First-principles data

r²SCAN gives K2NiF4-type dicalcium germanate(001) surface (space group I4/mmm) an ionization energy of 4.67 eV. r²SCAN+rVV10 gives LaCu3S3(011) surface (space group Pnma) an ionization energy of 4.80 eV. r²SCAN predicts that the (011) surface of RbGa3O5 (space group P212121) has an ionization energy of 5.80 eV. r²SCAN+rVV10 gives BaY2Te4(100) surface (space group Pnma) an ionization energy of 4.55 eV. r²SCAN+rVV10 predicts that the (010) surface of Ag2CdSnSe2S2 (space group Pc) has an ionization energy of 5.95 eV. r²SCAN predicts that Sr2PtO4(10-10) surface (space group P-62m) has an ionization energy of 3.22 eV. r²SCAN predicts that Li3MgNbO5(-212) surface (space group P-1) has an ionization energy of 6.90 eV. r²SCAN predicts that Ag8CdAl6TcF32(221) surface (space group P-1) has an ionization energy of 7.32 eV. r²SCAN predicts that Ca2PtO4(201) surface (space group Pbam) has an ionization energy of 3.47 eV. r²SCAN+rVV10 predicts that ZnPd3F8(100) surface (space group Cmmm) has an ionization energy of 6.86 eV. r²SCAN predicts that K2Sn2S5(110) surface (space group C2/c) has an ionization energy of 5.36 eV. r²SCAN predicts that the (111) surface of Y3BiS6 (space group Ia-3) has an ionization energy of 5.82 eV. r²SCAN+U predicts that the (101) surface of LiMnPO4 (space group Pnma) has an ionization energy of 4.88 eV. r²SCAN gives the (110) surface of Zn9B2N8 (space group P213) an ionization energy of 4.26 eV. r²SCAN predicts that TlLa2AlTa2O10(100) surface (space group C2/c) has an ionization energy of 5.83 eV. r²SCAN+rVV10 gives B2SO6(110) surface (space group P21/c) an ionization energy of 8.69 eV. r²SCAN gives Si2AsH4(02-21) surface (space group R-3) an ionization energy of 5.71 eV. r²SCAN predicts that the (211) surface of pyrochlore Lu2Ge2O7 (space group Fd-3m) has an ionization energy of 6.22 eV. r²SCAN predicts that the (100) surface of Pb2AlTaO6 (space group Fm-3m) has an ionization energy of 5.55 eV. r²SCAN+rVV10 predicts that the (120) surface of TlO(OH) (space group Pmn21) has an ionization energy of 6.36 eV. r²SCAN+rVV10 gives the (001) surface of Y2C2Te (space group Pnma) an ionization energy of 5.25 eV. r²SCAN gives lithium metagallate(100) surface (space group Fd-3m) an ionization energy of 6.00 eV. r²SCAN predicts that the (201) surface of MgHfAs2 (space group Pnnm) has an ionization energy of 4.53 eV. r²SCAN predicts that Sc3AsS3(110) surface (space group P41) has an ionization energy of 5.15 eV. r²SCAN gives Na2Mo3Se4(010) surface (space group P-1) an ionization energy of 3.12 eV. r²SCAN gives the (112) surface of MnO (space group I-4m2) an ionization energy of 4.16 eV. r²SCAN predicts that KAs(101) surface (space group P212121) has an ionization energy of 2.12 eV. r²SCAN+rVV10 gives the (001) surface of AcTaO4 (space group Pnma) an ionization energy of 6.72 eV. r²SCAN predicts that chalcopyrite-type zinc germanium diphosphide(110) surface has an ionization energy of 5.55 eV. r²SCAN gives the (001) surface of MgAs (space group Pbca) an ionization energy of 4.54 eV. r²SCAN predicts that CuGaTeS(010) surface (space group Cc) has an ionization energy of 5.18 eV. r²SCAN+rVV10 predicts that the (1-22) surface of Y6Mg3O2N2Se6F2 (space group P-1) has an ionization energy of 5.10 eV.